Calculated properties

## amorphous HfO2 on amorphous In3GaZn2O8, O vacancy (charge +2; 0.7 Å into the amorphous In3GaZn2O8 from the interface; nearest its centre are O at 1.9 Å, O at 2.3 Å and Hf at 2.3 Å) in a stack
PBEsol on HSE06 geometries results
remark: atoms' shifts narrowly missed their lab check; one small model of the interface
defect-induced initial-state Hf 4f CLS of a single atom at 3.5 Å from the centre of the defect: 0.40 eV
defect-induced initial-state O 1s CLS of a single atom at 3.5 Å from the centre of the defect: 0.02 eV
defect-induced initial-state O 1s CLS of a single atom at 3.6 Å from the centre of the defect: 0.30 eV
defect-induced initial-state Zn 2p CLS of a single atom at 3.6 Å from the centre of the defect: 0.49 eV

## parallel bilayer of Bi2Se3 in AbCaB AbCaB stacking, stacking sequence read from the bottom up, capital letters denote anions
rev-vdW-DF2 results
remark: not checked against measurements; sensitive to the choice of valence shells
energy relative to AbCaB CaBcA stacking: 40.81 meV per unit cell
interlayer gap Δz between the interfacial atomic planes: 2.905 Å

## gas-phase abstraction Rh(cod)Cp + Br → Rh(cyclo[CH2CH2CHCHCH2CHCHCH])Cp + HBr, cod: 1,5-cyclooctadiene
PW6B95-D3(BJ)//ωB97X-D3(BJ) results
remark: the same calculation in ωB97M-V missed its lab check on transition metals' reaction enthalpies
ΔH_rxn at 298 K: -1.7 kJ mol⁻¹

## tungsten carbide (WC) (No. 187), interstitial S (S_i) diffusion, minimum-energy state with S replacing and expelling an C atom, at the highest saddle for diffusion within the (001) plane, 3 C and 2 W around S
DFT-r2SCAN results
shortest S-C interatomic distance: 1.71 Å
shortest S-W interatomic distance: 2.22 Å
d(S–nearest ideal C site): 1.35 Å
site-to-site distance d for the S jump: 1.02 Å

## Al7BN8 (No. 8), Ag at an interstitial site, ordered alloy
DFT-r2SCAN results
remark: this charge state isn't settled
Bader charge on Ag for defect charge state q = +4: 0.34 e
Bader charge on Ag for defect charge state q = +2: 0.47 e
Bader charge on Ag for defect charge state q = +1: 0.22 e
Bader charge on Ag for defect charge state q = 0: 0.25 e
Bader charge on Ag for defect charge state q = -1: -0.16 e

## Pt migration along the hcp Ru (10-12)[1-210] symmetric tilt GB
RPBE results
remark: the same calculation in r2SCAN missed its lab check
segregation energy referenced to the solute's lowest-energy site in bulk Ru (negative values favor segregation): -0.17 eV

## the reaction H2O* → OH* + H* on Ir(211) precovered with 1.6 (MeCp) per nm², 1.82 nm² cell
optB88-vdW//rev-vdW-DF2 results
remark: the same calculation in rev-vdW-DF2 missed its lab check on clean surfaces' barriers; any barrier to entering the layer is left out
transition-state energy referenced to the vapor-phase reactant: -0.06 eV

## gaseous Te(NEtMe)2, name: bis(ethylmethylamido)tellurium
G0W0@ωB97X-D3(BJ)//ωB97X-D3(BJ) results
remark: not checked against measurements
binding energy of occupied level 2, counted from the highest, with levels of like energy grouped: 8.1 eV
binding energy of occupied level 3, counted from the highest, with levels of like energy grouped: 8.8 eV
binding energy of occupied level 4, counted from the highest, with levels of like energy grouped: 10.8 eV
binding energy of occupied level 5, counted from the highest, with levels of like energy grouped: 11.9 eV
binding energy of occupied level 6, counted from the highest, with levels of like energy grouped: 12.5 eV
binding energy of occupied level 7, counted from the highest, with levels of like energy grouped: 12.8 eV

## hydroxylated anatase TiO2(001) at a terminal OH coverage of 4.7 nm⁻², Ti atom (in F2HOTi; bonded to 2 F and O, and to 2 O of the surface) of the adsorbed product of the step O-TiF3* + H2O → O-TiF2(OH)* + HF (earlier: TiF4 binds at O-H and loses F as HF), at a coverage of 0.78/nm²
r²SCAN ΔSCF on r²SCAN+rVV10 geometries results
remark: not checked against measurements; the real surface's full reconstruction is left out; the product may have lower forms; less sure, as electrons probably drifted into a level that the hole pulls down; less sure for a transition metal in a compound
ΔBE(Ti 2p3/2) vs. gas-phase TiF4 (reference Ti bonded to 4 F): -3.53 eV
Ti 2p3/2 BE shift due to final-state effects, referenced to Ti with 4 bonded F neighbors in TiF4 vapor: -2.62 eV

## wurtzite ZnO (P63mc), Ga on Zn's site next to N on O's site, charge +1, spin 1/2, about Cs symmetry, nucleus: O with 1 Ga at 1.88 Å and 3 Zn at 2.02 to 2.04 Å, 3.03 Å from the atom with the most spin
r²SCAN on HSE06 geometries results
¹⁷O quadrupole coupling constant: -1.83 MHz
atomic spin population (Voronoi partitioning): 0.013 electrons

## amorphous ternary oxide containing indium and zinc in a mole ratio of 1 to 3, O atom (bonded to 2 In and 2 Zn; 3.31 Å from the defect) at an O vacancy holding one H (charge -1; as H on metal; the missing O was bonded to 3 In and 1 Zn; nearest metals Zn at 1.8 Å, In at 1.9 Å, Zn at 2.0 Å, In at 2.8 Å and In at 3.7 Å)
DFT-r2SCAN results
remark: such values missed their lab check; a learned potential made the glass; it may ionize in a larger cell; metals trap two of the electrons, and in HSE06 such forms are almost never as stable as charge +1; includes a lasting rearrangement of the glass
¹⁷O quadrupole coupling constant (C_Q): 3.10 MHz
quadrupolar asymmetry parameter η_Q: 0.19

## amorphous Sc2O3, one He atom, at one cell's lowest site, centred 2.1 Å from the nearest atom of the undisturbed glass, closest contact He to Sc 2.14 Å, at rest
r²SCAN+rVV10 results
remark: a learned potential made the glass
ω_harm of the guest (highest mode, fixed host): 520 cm-1
ω_harm of the guest (2nd highest mode, fixed host): 420 cm-1
3rd highest harmonic frequency of the guest (host atoms fixed): 250 cm-1

## reaction Co(EtCp)2* → Co(EtCp)* + (EtCp)* on Co(0001)
harmonic transition-state theory on RPBE//rev-vdW-DF2 results
remark: the path may rise further; only an estimate, as no saddle converged
log10(k_rev/s⁻¹) at 300 °C, per site at unit coverages: -12.4
common logarithm of the reaction probability per molecule striking the surface from the gas at 300 °C: -25.9

## substitutional Cl at the O site in a-InGaZnO with In:Ga:Zn = 1:2:1, oxygen site, original nearest neighbors: Ga 1.85 Å, Zn 1.94 Å, In 2.27 Å
DFT-HSE06 results
remark: a learned potential made the glass; not checked against measurements; one site in one model
Fermi level, counted upwards from the conduction band minimum, at which the ion takes two electrons and parts into a neutral O vacancy and a distant ion (charge +1): 0.24 eV

## hydroxylated monoclinic HfO2(-111), with 2.3 terminal OH and 2.3 bridging OH per nm², N atom (in C4H12N2Zr; bonded to 2 C and Zr, and to Hf of the surface) of the adsorbed product of the step O-H* + O-Zr(NMe2)3* → (O)2Zr(NMe2)2* + HNMe2 (earlier: Zr(NMe2)4 binds at O-H and loses NMe2 as HNMe2), coverage 0.76 per nm²
PBEsol ΔSCF on r²SCAN+rVV10 geometries results
remark: not checked against measurements; the product may have lower forms
nitrogen 1s binding energy minus that of nitrogen bonded to 2 carbon atoms and one zirconium atom in gaseous Zr(NMe2)4: 0.13 eV

## the gas-phase protolysis MoCl3I + HI → MoCl2I2 + HCl
PBE0-D3(BJ)//ωB97X-D3(BJ) results
remark: the same calculation in ωB97M-V missed its lab check on transition metals' reaction enthalpies
ΔH_rxn at 298 K: -10.4 kJ mol⁻¹

## ordered Hf0.5Zr0.5O2 (No. 7), complex of H at an interstitial site and Hf-site Ti, polar orthorhombic phase, Hf and Zr in alternate (001) planes, charge 0, spin 1/2, about C1 symmetry, nucleus: Ti with 7 O at 2.08 to 2.36 Å and 1 H at 2.30 Å, part of the defect and with the most spin
DFT-HSE06 results
atomic spin population (Voronoi partitioning): 0.903 electrons
site-projected net spin of s character (PAW sphere): 0.005 electrons
l = 1 component of the spin population in the atom's PAW sphere: 0.007 electrons
d-orbital spin population in the atom's PAW sphere: 0.876 electrons

## isolated Ge adatom on the bare ZrN(100) surface
r²SCAN+rVV10 results
remark: not checked against measurements; the program warned about an electronic state
energy change on adsorbing an isolated atom on the surface (negative if bound): -4.518 eV

## aqueous cleavage of the Si-As bond of SiF3-AsH2 (a cluster model of arsenic-doped silicon) by HF, 3 additional explicit water molecules, 1 M etchant, associative mechanism
r²SCAN-D4/SMD//B3LYP-D4 results
remark: this method missed its lab check
Gibbs energy of activation at 25 °C taken as the largest increase from the reactants or any preceding minimum: 40.5 kJ mol⁻¹
log10 of the reaction rate per bond in 1/s from the Eyring equation at 25 °C with 1 M etchant: 5.7

## 4H-silicon carbide, complex of C-site P and C-site F, 4H polytype, charge +1, spin 1/2, on the quasi-cubic site of C and the quasi-cubic site of C, about C1 symmetry, nucleus: Si with 4 C at 1.87 to 1.90 Å, 2.98 Å from the atom with the most spin
DFT-HSE06 results
remark: the isotropic part lacks core polarization
eigenvalue of A(²⁹Si) closest to zero: -21.5 MHz
intermediate-magnitude principal value of the ²⁹Si hyperfine tensor: -22.2 MHz
²⁹Si A-tensor eigenvalue of greatest magnitude: -25.2 MHz

## shorted MFM stack of RuAl(110)/o-Hf0.5Zr0.5O2(001) (Pca21)/RuAl(110), 8 cation planes thick, ordered alloy, CsCl-type RuAl strained to fit the film, abrupt single-domain model, polarization counted from cubic fluorite, with 1/2 H added for each outermost cation at its top interface
RPBE on r²SCAN+rVV10 geometries results
remark: not checked against measurements
average electron barrier of the two contacts, poled up minus poled down: 0.17 eV
E_up − E_down per unit area: -0.02 J/m2

## wurtzite GaN (P63mc), Mn on Ga's site next to P on N's site, in its lowest form at each charge
DD-r²SCAN results
remark: not checked against measurements
lowest principal elastic dipole moment at charge +1 and E_F = E_v (positive sign: defect expands the lattice): 9.9 eV
middle eigenvalue of the elastic dipole tensor, charge state +1, E_F at the valence band maximum (positive for lattice expansion): 16.4 eV
highest principal component of the elastic dipole tensor, P_max (charge state +1, Fermi level at the valence band maximum, positive for expansion of the host): 23.6 eV

## a Si vacancy near the interface of HfO2 on Si(001), 4.6 Å into the Si from interface 2, the lower (001) face of Si against HfO2, at a site bonded to 4 Si
HISS results
remark: one site in one model; shallow levels aren't counted; a nearby site is lower; a lower state of another sort isn't counted; the defect moves or rebonds away from this site
stable charge state q for E_F = E_V (Si): 1 e
stable charge state with the Fermi level at the conduction band minimum of Si: -2 e

## amorphous Al2O3 with an areal fluorine density of 7.2 atoms/nm², etch step *AlF2 + *O + HF(g) + HF(g) → *AlF2-F + *O-H + HF(g) (HF splitting its H-F bond over AlF2 and O, with a second HF as the proton's relay), Al site with initial bonds d(Al–F) = 1.65 and 1.72 Å, d(Al–O) = 1.79 and 1.82 Å, A_cell = 1.11 nm²
HSE06-D3(BJ)//r²SCAN+rVV10 results
remark: not checked against measurements; one patch of a glass that a learned potential made; one site of one small amorphous model; the surface is metastable, as it has a lower form
E(slab with both reactants co-adsorbed) − E(slab) − ΣE(isolated molecules): -1.79 eV
overall reaction energy (isolated reactants to isolated products): -0.36 eV
adsorbed product complex energy with respect to the isolated reactants: -1.11 eV

## interstitial fluorine impurity just beneath the (111) face of copper, fluorine overlayer of 5.9 atoms/nm² (3 per cell), most loosely bound atom at its most stable interstitial site 2.15–4.3 Å deep, others left adsorbed
rev-vdW-DF2 results
remark: a host atom moved far off its site; metastable, as a structure with a displaced host atom lies lower
max. host atom displacement (combined effect of all F in the cell): 1.35 Å
energy cost of the host-lattice distortion caused by all F atoms in the cell together: 2.34 eV

## one extra Pt atom in 7% F fluorosilicate glass (SiOF), q = -1 e, Fermi level in mid-gap, arithmetic mean over the global-minimum sites of the cells
HSE06 on r²SCAN geometries results
remark: not checked against measurements; the glass is a bond-switching model
formation energy with μ_Pt set to the energy of an isolated Pt atom: 0.72 eV

## C on N's site beside a vacancy of N in free-standing monolayer h-BN
r²SCAN+rVV10 results
remark: such values missed their lab check
(0/+1) donor level above the valence band: 0.12 eV
CTL (+1/0) w.r.t. vacuum: -5.92 eV
(−1/0) acceptor level above the valence band: 4.20 eV
CTL (0/-1) w.r.t. vacuum: -1.84 eV

## IGZO (InGaZnO4) (No. 10), complex of Zn on the Ga site and Ga-site Sn, Ga and Zn ordered in rows, charge +1, spin 1/2, about C1 symmetry, nucleus: Ga with 5 O at 1.85 to 2.15 Å, 1.94 Å from the atom with the most spin
r²SCAN on HSE06 geometries results
⁶⁹Ga quadrupolar coupling constant C_Q: 14.5 MHz
atomic spin population (Voronoi partitioning): -0.008 electrons

## hydrogen-terminated Si0.5Ge0.5 (100) in the 2×1 reconstruction with singly capped dimer atoms, recoil ejection of Ge from the surface, outward normal kick, Ge site with 3 Ge-Ge and 1 Ge-Si bonds to the surface, 2.66 Å down from the uppermost atom, 1.22 nm² surface cell at 0 K
RPBE on r²SCAN geometries results
remark: not checked against measurements
energy to remove a neutral Ge atom to infinity without relaxation: 6.73 eV

## adsorbate-free Mo(110), C atom (in C2H6Al; bonded to 3 H and Al) of the adsorbed product of the step AlHMe2 → AlMe2* + H*, at a coverage of 0.89/nm²
r²SCAN ΔSCF on r²SCAN+rVV10 geometries results
remark: its lab check passed, but had no case like this; the product may have lower forms
C 1s binding energy (referenced to the Fermi level, calibrated to one measured line): 283.31 eV

## cristobalite-like germanium diselenide (No. 122), Ge-site Ir
DD-RSH-CAM results
remark: spin-orbit coupling matters here, and is left out; less sure for a partly filled d or f shell
(0/+1) donor level above the valence band: 0.74 eV
(0/+1) donor level below the conduction band: 2.11 eV
(−1/0) acceptor level above the valence band: 1.32 eV
(−1/0) acceptor level below the conduction band: 1.53 eV

## Ru(CO)5* on Al-terminated RuAl(100) precovered by CH3* at 6.2 nm⁻², surface cell area 1.61 nm²
rev-vdW-DF2 results
nearest surface Al distance from adsorbate Ru: 2.73 Å
nearest surface Ru distance from adsorbate C: 2.08 Å
nearest surface Al distance from adsorbate C: 2.18 Å
nearest surface Al distance from adsorbate O: 1.82 Å
r_max(Ru–C), adsorbate-internal bonds: 2.12 Å
r_max(C–O), adsorbate-internal bonds: 1.44 Å